First-principles data

the gas-phase ion-pair formation e⁻ + GaH(OiPr) → GaH⁻ + OiPr⁺ (rearranged) + e⁻ was studied in CCSD(T)//ωB97X-D3(BJ) (remark: not checked against measurements), where its thermochemical reaction threshold ΔE(0 K) equals 7.99 eV.

Within ωB97M-V//ωB97X-D3(BJ), the gas-phase dissociative electron attachment e⁻ + Et2S → CH3CH2SCH2⁻ + CH3 (parent molecule: diethyl sulfide) (remark: not checked against measurements) is found to have a thermochemical reaction threshold ΔE(0 K) of 2.88 eV.

the gas-phase dissociative electron attachment e⁻ + TiCl(OMe)3 → TiCl(OMe)2 + OCH3⁻ was studied in PBE0-D3(BJ)//ωB97X-D3(BJ) (remark: not checked against measurements), where its thermochemical reaction threshold ΔE(0 K) equals 2.45 eV.

Within PBE0-D3(BJ)//ωB97X-D3(BJ), the gas-phase dissociative electron attachment e⁻ + GeEt2Cl2 → GeEtCl2⁻ + C2H5 (remark: not checked against measurements) is found to have a thermochemical reaction threshold ΔE(0 K) of 0.36 eV.

Within B2GP-PLYP-D3(BJ)//ωB97X-D3(BJ), the gas-phase ion-pair formation e⁻ + MoO(acac)2 → MoO(acac)⁺ + acac⁻ + e⁻ (acac: acetylacetonato) (remark: not checked against measurements) is found to have a thermochemical reaction threshold ΔE(0 K) of 8.16 eV.

the gas-phase ion-pair formation e⁻ + SbMe2(NHMe) → SbMe2⁻ + NHMe⁺ (rearranged) + e⁻ was studied in CCSD(T)//ωB97X-D3(BJ) (remark: not checked against measurements), where its thermochemical reaction threshold ΔE(0 K) equals 7.60 eV.

Within ωB97M-V//ωB97X-D3(BJ), electron-impact ion-pair formation from gas-phase Al(OH) giving Al⁺ + OH⁻ (remark: not checked against measurements) is found to have a thermochemical reaction threshold ΔE(0 K) of 9.63 eV.

the gas-phase dissociative ionization e⁻ + InMe(NMe2) → InMe⁺ + NMe2 + 2 e⁻ was studied in ωB97M-V//ωB97X-D3(BJ) (remark: not checked against measurements), where its thermochemical reaction threshold ΔE(0 K) equals 8.43 eV.

Within PBE0-D3(BJ)//ωB97X-D3(BJ), the gas-phase dissociative ionization e⁻ + MoEtCl → MoCl⁺ + C2H5 + 2 e⁻ (remark: not checked against measurements) is found to have a thermochemical reaction threshold ΔE(0 K) of 10.59 eV.

the Mo⁻ + O2CH channel in DEA to Mo(O2CH) in the gas phase was studied in PBE0-D3(BJ)//ωB97X-D3(BJ) (remark: not checked against measurements), where its thermochemical reaction threshold ΔE(0 K) equals 3.16 eV.

the gas-phase dissociative ionization e⁻ + TiF(NH3) → Ti(NH3) + F⁺ + 2 e⁻ was studied in r2SCAN-D4//ωB97X-D3(BJ) (remark: not checked against measurements; a ground state's spin is unsure), where its thermochemical reaction threshold ΔE(0 K) equals 24.14 eV.

the electron-attachment-induced fragmentation of vapor-phase MoOFCl into MoOCl⁻ and neutral F was studied in PBE0-D3(BJ)//ωB97X-D3(BJ) (remark: not checked against measurements; a ground state's spin is unsure), where its thermochemical reaction threshold ΔE(0 K) equals 4.22 eV.